DFT results

TaLaN2S (P4mm, #99) | r2SCAN+D4 | formation energy -1.74 eV/atom
Ga2C (P-1, #2) | DFT (r2SCAN) | formation energy 0.13 eV/atom
Te2S6 (Fddd, #70), spin-restricted | r2SCAN+rVV10 | formation energy 0.06 eV/atom
SrW3 (P21/m) | DFT (r2SCAN) | formation energy 0.36 eV/atom
Ag2S (Cmcm, #63) | r2SCAN+rVV10 | formation energy -0.11 eV/atom; vs expt.: Ag2S (α orthorhombic, P21/c): formation enthalpy = -32.59 kJ/mol, or -0.1126 eV/atom (298.15 K)
FeF3 (Cmcm) | r2SCAN+U | formation energy -2.47 eV/atom; vs expt.: FeF3 (D0_12, R-3c): formation enthalpy = -1041.8 kJ/mol, or -2.6994 eV/atom (298 K)
NbO(PO4) (P4/n) | DFT (r2SCAN) | formation energy -2.70 eV/atom
CuPd5Te (P4/mmm, #123) | DFT (r2SCAN) | formation energy -0.19 eV/atom
L10 PtNi (P4/mmm, #123) | DFT (r2SCAN) | formation energy -0.06 eV/atom; vs expt.: Pt0.5Ni0.5 (alloy, Fm-3m): formation enthalpy = -9.264 kJ/mol (298 K, solid solution, from solid Pt and Ni)
VNb2O7 (C2/c, #15) | r2SCAN+U+rVV10 | formation energy -2.78 eV/atom
Ru2Zn2O5 (P1, #1) | DFT (r2SCAN) | formation energy -1.23 eV/atom
TiRhCu2O6 (P-1, #2) | DFT (r2SCAN) | formation energy -1.54 eV/atom
Zr3C (P3m1, #156) | DFT (r2SCAN) | formation energy -0.54 eV/atom
Hg2Cu2O5 (P1, #1) | r2SCAN+rVV10 | formation energy -0.54 eV/atom
B2O3 (C2, #5) | r2SCAN+rVV10 | formation energy -2.50 eV/atom; vs expt.: B2O3 (α (hexagonal), P3121): formation enthalpy = -1272.8 kJ/mol (single crystal)
WBi2Te5 (P-1, #2) | r2SCAN+rVV10 | formation energy -0.17 eV/atom